Simulation summary

Formula & Space group & Case & Theory & Remark & Result \\
\hline
α-cristobalite SiO2(101) with 4.9 Q³ silanols/nm² & - & C atom (in C4H11O2Si; bonded to 3 H and O) of the adsorbed product of the step O-Si(nPr)(OMe)2* + H2O → O-Si(nPr)(OH)(OMe)* + MeOH (earlier: Si(nPr)(OMe)3 binds at O-H and loses OMe as MeOH), 0.61 nm⁻² coverage & PBEsol ΔSCF on r2SCAN+rVV10 geometries & not checked against measurements; the product may have lower forms & core-level C 1s binding-energy shift (relative to C bonded to 3 H and O in gaseous Si(nPr)(OMe)3) -0.25 eV \\
clean (-111) face of ZrO2 in the monoclinic phase & - & C atom (bonded to 3 F and C; one of 2 alike) of intact adsorbed hexafluoroacetylacetone (enol), 0.75 nm⁻² coverage & PBEsol ΔSCF on r2SCAN+rVV10 geometries & its lab check passed, but had no case like this; at best metastable, as a reacted form is lower & C 1s XPS binding energy referred to the vacuum level of the surface before adsorption and calibrated to a single measured peak 297.09 eV \\
amorphous 2:1:1 indium-gallium-zinc oxide & - & In atom (bonded to 6 O at 2.17 to 2.59 Å), undefected host, quenched structure no. 7 & HSE06 on r2SCAN geometries & such values missed their lab check, which had only other elements; a learned potential made the glass & ¹¹⁵In nuclear quadrupole coupling constant (C_Q) 173 MHz \\
adsorbed CCHC on Co(0001) & - & - & RPBE//rev-vdW-DF2 & the same calculation in rev-vdW-DF2 missed its lab check & reaction energy of formation from gaseous CH4 and gaseous H2 5.29 eV \\
H loss from CNH2* to give CNH* and H* on the Si-terminated (210) facet of HfSi (axis convention b < c < a) & - & - & r2SCAN+rVV10//rev-vdW-DF2 & the same calculation in rev-vdW-DF2 missed its lab check & E_TS − E_IS, with the adsorbed reactant as initial state 1.26 eV \\
gaseous GeFCl & - & name: chlorofluorogermylene & PBE0-D3(BJ)//ωB97X-D3(BJ) & not checked against measurements & adiabatic ionization energy 10.62 eV; vertical electron affinity (VEA) 0.95 eV; electron affinity E(optimized neutral) − E(optimized anion) 1.17 eV; anion vertical electron detachment energy (VEDE) 1.37 eV \\
BH2N(CH3)2(ads) → N(CH3)2(ads) + BH2(ads) on W(110) & - & - & RPBE//rev-vdW-DF2 & not checked against measurements & surface reaction energy ΔE, each adsorbate in its own cell 0.38 eV \\
gaseous AlHBr2 & - & - & PBE0-D3(BJ) & - & Al–Br distance, centre to ligand 2.237 angstrom; Al–H distance, centre to ligand 1.564 angstrom; central-atom Al partial charge, IAO scheme 0.81 e; Bader charge on the central Al 2.27 e \\
•N≡Ga3 center near the interface of Al2SiO5 on GaN(0001) & - & 1.2 Å into the GaN from its (000-1) nitrogen-face interface with Al2SiO5 (interface 2) & TASK & one site in one model; the same calculation in HSE06 failed its lab check on Si and SiC & U_eff (q = 0) 0.92 eV \\
the aqueous cleavage of the Hf-N bond of Hf(NH2)3-NHHf(NH2)3 (a cluster model of a nitrogen-rich nitride of Hf) by HF with H3O⁺ & - & 3 further explicit waters, etchant at 1 mol/L, its parts already together, a path on which the metal first binds the new group & ωB97M-V/SMD//B3LYP-D4 & this method missed its lab check; includes the metal's uptake of water; the metal may hold too few waters; forms with a further bridge, which can be much lower, were left out & free energy of the pre-reaction complex with respect to the isolated reactants at 25 °C -592.0 kJ/mol; Gibbs free energy of the first transition state (Hf-F bond formation) relative to the separated reactants at 25 °C -572.6 kJ/mol; ΔG(separated reactants → intermediate) at 25 °C, with the bond still intact and a new ligand other than water on the metal -659.5 kJ/mol; ΔG_TS2 relative to the free reactants (Hf-N breaking, T = 25 °C) -615.5 kJ/mol; Gibbs free energy of the product complex relative to the separated reactants at 25 °C -639.7 kJ/mol \\
gallium nitride & - & complex of F in an interstitial position and F in an interstitial position, charge -1, spin 1/2, about Cs symmetry, nucleus: N with 4 Ga at 1.92 to 1.97 Å, 2.76 Å from the atom with the most spin & HSE06 hybrid DFT & - & ¹⁴N isotropic hyperfine coupling constant 2.07 MHz; dipolar hyperfine coupling T of ¹⁴N (A∥ = A_iso + 2T) 1.19 MHz; ¹⁴N quadrupole coupling constant e²qQ/h -0.63 MHz; nuclear quadrupole coupling asymmetry η 0.21; spin density integrated over the atom's Voronoi cell 0.016 electrons; s-projected spin magnetization within the atom's PAW sphere 0.001 electrons \\
isolated Mn⁰–Sb⁰ atom pair & - & lowest-energy state found, with respect to the isolated atoms & scalar-relativistic MP2 & not checked against measurements & pair interaction energy at an interatomic distance of 0.8 Å 391.0 eV; pair interaction energy at an interatomic distance of 0.9 Å 254.1 eV; pair interaction energy at an interatomic distance of 1 Å 167.5 eV; pair interaction energy at an interatomic distance of 1.1 Å 107.8 eV; pair interaction energy at an interatomic distance of 1.2 Å 68.87 eV; pair interaction energy at an interatomic distance of 1.3 Å 46.77 eV \\
gas-phase reaction La(NEtMe)3 + NH3 → La(NH2)(NEtMe)2 + HNEtMe & - & - & transition-state theory on r2SCAN-D4//PBE0-D3(BJ) & not checked against measurements; the saddle lies below the separated products; the reactants first form a complex; the barrier from the reactants' complex may be much higher & log10 of the rate per molecule in s⁻¹ at a co-reactant partial pressure of 100 Pa and 200 °C 6.7; log10 of the rate per molecule in s⁻¹ at a co-reactant partial pressure of 100 Pa and 300 °C 6.0; log10 of the rate per molecule in s⁻¹ at a co-reactant partial pressure of 100 Pa and 400 °C 5.5 \\
isolated Ga⁰–Br⁰ atom pair & - & lowest-energy state found, with respect to the isolated atoms & scalar-relativistic LDA & not checked against measurements & pair interaction energy at an interatomic distance of 0.6 Å 967.6 eV; pair interaction energy at an interatomic distance of 0.7 Å 549.9 eV; pair interaction energy at an interatomic distance of 0.8 Å 310.8 eV; pair interaction energy at an interatomic distance of 0.9 Å 184.1 eV; pair interaction energy at an interatomic distance of 1 Å 113.5 eV; pair interaction energy at an interatomic distance of 1.1 Å 71.58 eV \\
[Pt(OH)2(H2O)4]²⁺(aq) & - & geometry: octahedral, multiplicity: 1 & B3LYP-D4/C-PCM with no outer waters & - & O-H bond distance (most positive H) 0.980 angstrom; E_ZPE 348.4 kJ/mol; number of atoms coordinated to Pt 6 \\
O-vacancy defect in an a-In-Zn-O film composition of In:Zn = 1:1 (atomic) & - & site-averaged value & HSE06 (relaxed in HSE06) + transition-state theory with r2SCAN prefactors & a learned potential made the glass; not checked against measurements & log10(rate/s⁻¹) at T = 100 °C, vacancy migration by the lowest-barrier single hop, charge +2 4.7; log10(rate/s⁻¹) at T = 250 °C, vacancy migration by the lowest-barrier single hop, charge +2 6.9; log10(rate/s⁻¹) at T = 400 °C, vacancy migration by the lowest-barrier single hop, charge +2 8.3 \\
amorphous InGaZnO4 of low density (4.75 g/cm³) & - & O atom (neighbours Zn at 1.84 Å (which has 3 O), Zn at 1.90 Å (4 O), In at 2.07 Å (6 O)), defect-free, quenched sample 3, 1 eV broadening, energy scale calibrated to ZnO's measured peak & LAK with a full core hole on r2SCAN geometries & such values missed their lab check; a learned potential made the glass & O K-edge XANES onset energy at σ = 0.25 Mb 531.52 eV; O K-edge XAS intensity-weighted average energy (IWAE, 528–548 eV) 538.47 eV; O K-edge XANES peak energy (peak 1 of 3) 533.2 eV; O K-edge photoabsorption peak location (no. 2 of 3) 537.8 eV; energy of the 3rd of 3 absorption maxima at the oxygen K edge 541.5 eV \\
the reaction C2H5* + O* → CH3CH* + OH* on Mo(111) & - & - & r2SCAN+rVV10//rev-vdW-DF2 & the same calculation in rev-vdW-DF2 missed its lab check & transition-state energy relative to the separately adsorbed reactants 1.25 eV \\
hydrogen at the (10-12)[1-210] symmetric tilt grain boundary in hcp ruthenium & - & one impurity atom per 0.69 nm² & DFT (PBEsol) & only its sign in r2SCAN was checked against measurements & Rice-Wang ΔW_sep per solute, most favorable free-surface site on either side of the fracture (< 0 embrittling) -0.71 eV \\
adsorbed CHCCHCHC on the Si termination of C49-TiSi2(021) (indexed with a < c < b) & - & - & rev-vdW-DF2 & - & net Bader charge of the adsorbate -3.35 e; change in work function due to adsorption of one adsorbate per 1.36 nm² -0.35 eV; top harmonic vibrational frequency of the adsorbed species 3059 cm-1 \\
SiI3CH3 adsorbed on Si-terminated PtSi(011) (axes b < a < c) & - & - & rev-vdW-DF2 & - & adsorption-induced change in zero-point energy 0.01 eV; net Bader charge of the adsorbate 0.03 e; change in work function due to adsorption of one adsorbate per 1.58 nm² -0.55 eV; top harmonic vibrational frequency of the adsorbed species 3039 cm-1 \\
Cu & Fm-3m & C migration by the interstitial mechanism & RPBE + harmonic transition-state theory on rescaled r2SCAN geometries and vibrations & the same calculation in r2SCAN missed its lab check on diffusivities & log10 diffusivity (m²/s, T = 100 °C) -19.7; log10 diffusivity (m²/s, T = 400 °C) -13.4; log10 diffusivity (m²/s, T = 800 °C) -10.5; activation energy for diffusion from the Arrhenius slope at 400 °C 1.05 eV; common logarithm of the diffusion frequency factor D₀ in m²/s at 400 °C -5.6 \\
F/Si(100)-(2×1) with F-Si-Si-F dimers & - & etch step (*Si)2(*SiF)Si• + XeF2(g) → (*Si)2(*SiF)SiF + XeF(g) (the dangling bond taking F from XeF2), 1.18 nm² surface cell & r2SCAN+rVV10 & this method missed its lab check on barriers; no saddle was found; semilocal DFT tends to lower or remove radicals' barriers; the barrier from the intact adsorbed state is unknown & activation energy E_a referenced to the path's starting point 0.00 eV; overall activation energy (maximum energy rise from any state to any later state, desorption included) 0.13 eV \\
clean Rh(111) surface & - & surface Rh atom (bonded to 9 Rh, and to I of the adsorbate; level with the adsorbate-free surface's top heavy atom; one of 9 alike) beside reacted SiI4 (split into ISi (on Rh) and 3 × I (on Rh)), 1.01 nm⁻² coverage & RPBE ΔSCF on r2SCAN+rVV10 geometries & its lab check passed, but had no case like this; other products may be lower & binding energy of the Rh 3d5/2 photoemission line (zero at the Fermi level, calibrated using one measured line) 306.88 eV; Rh 3d5/2 relative binding energy (substrate line set to zero) -0.34 eV \\